{"formula": "PtSi₂", "sg": "#12", "xc": "LAK", "remark": "doubtful: it includes the strain energy of another functional's geometry", "energy of formation [eV per atom]": -0.21}
{"formula": "C6H2Cl4", "sg": "P21/c", "xc": "PET-MAD-S 1.6+D3(BJ) (machine-learned potential)", "remark": "doubtful: it relaxed to a cell whose proportions differ from the given one's by over 8%", "energy of formation [eV per atom]": -0.14}
{"formula": "Ti₂MoNi", "sg": "#123", "xc": "DFT-r2SCAN", "energy of formation [eV per atom]": -0.27}
{"formula": "MgCd₄S₂Se₃", "sg": "#160", "xc": "DFT-PBEsol", "energy of formation [eV per atom]": -0.72}
{"formula": "Ti₂WCr₃", "sg": "#123", "xc": "BEEF-vdW", "energy of formation [eV per atom]": 0.03}
{"formula": "S₂I", "sg": "#12", "xc": "PBEsol+D3(BJ)", "remark": "doubtful: it includes the strain energy of another functional's geometry", "energy of formation [eV per atom]": -0.15}
{"formula": "Sr₂ZrSnO₆", "sg": "#12", "xc": "RPA@r2SCAN", "energy of formation [eV per atom]": -3.08}
{"formula": "Hf₄Pt₄TlInSb₂", "sg": "#82", "xc": "DFT-HSE06", "energy of formation [eV per atom]": -1.06}
{"formula": "Nb4GaS8", "sg": "F-43m", "xc": "TM", "energy of formation [eV per atom]": -1.14}
{"formula": "Hf₅Rh", "sg": "#12", "xc": "DFT-r2SCAN", "energy of formation [eV per atom]": -0.28}
{"formula": "Hf₄Pd₅In", "sg": "#123", "xc": "DFT-r2SCAN", "energy of formation [eV per atom]": -0.63}
{"formula": "CdZn₄Se₃Te₂", "sg": "#8", "xc": "DFT (LDA)", "remark": "doubtful: it includes the strain energy of another functional's geometry", "energy of formation [eV per atom]": -0.50}
{"formula": "CrGaF₆", "sg": "#143", "xc": "DFT-PBEsol", "energy of formation [eV per atom]": -2.60}
{"formula": "Ag₃AlS₄", "sg": "#121", "xc": "MACE-MPA-0 (machine-learned potential)", "energy of formation [eV per atom]": -0.30}
{"formula": "CaBAsO5", "sg": "P3121", "xc": "DFT-HSE06", "energy of formation [eV per atom]": -2.29}
{"formula": "Sc₂Ir₄SnGe", "sg": "#129", "xc": "PET-OMat-S (machine-learned potential)", "energy of formation [eV per atom]": -0.67}